DFT results

We ran DFT-r2SCAN on Li2CdGeO4 (space group Pmn21) and found that its conduction-band effective mass is 0.37 m_0.
When YCuMgSe3 (space group Cmcm) is calculated with DFT-r2SCAN, the conduction-band effective mass is 0.82 m_0.
We ran r2SCAN+rVV10 on BaSe2F10 (space group C2/c) and found that its conduction-band effective mass is 3.10 m_0.
When monoclinic TaP2NCl12 (space group C2/c) is calculated with r2SCAN+rVV10, the conduction-band effective mass is 5.00 m_0.
We ran r2SCAN+rVV10 on Li2PbSnBr6 (space group R3) and found that its conduction-band effective mass is 1.50 m_0.
When monoclinic RbKBi2S4 (space group C2) is calculated with r2SCAN+rVV10, the conduction-band effective mass is 0.49 m_0.
When trigonal BaSn(PO4)2 (space group P-3) is calculated with DFT-r2SCAN, the conduction-band effective mass is 0.67 m_0.
We ran DFT-r2SCAN on orthorhombic Zn7P10 (space group Fdd2) and found that its conduction-band effective mass is 0.52 m_0.
When MnAl2Se3S (space group P1) is calculated with DFT-r2SCAN, the conduction-band effective mass is 2.40 m_0.
We ran r2SCAN+U+rVV10 on RbNaFe2I8 (space group P-3) and found that its conduction-band effective mass is 13.00 m_0.
We ran r2SCAN+rVV10 on C3HAg2N3O3 (space group C2/c) and found that its conduction-band effective mass is 2.10 m_0.
When cubic Fr2MnFe(CN)6 (space group Fm-3m) is calculated with DFT-r2SCAN, the conduction-band effective mass is 5.50 m_0.
We ran r2SCAN+U on Sr2LuWO6 (space group C2/m) and found that its conduction-band effective mass is 0.98 m_0.
We ran DFT-r2SCAN on monoclinic MgAl6O10 (space group Cm) and found that its conduction-band effective mass is 0.65 m_0.
When trigonal K2CoAgH6 (space group P-3m1) is calculated with DFT-r2SCAN, the conduction-band effective mass is 0.82 m_0.
When cubic CuFeCr4S8 (space group F-43m) is calculated with DFT-r2SCAN, the conduction-band effective mass is 2.80 m_0.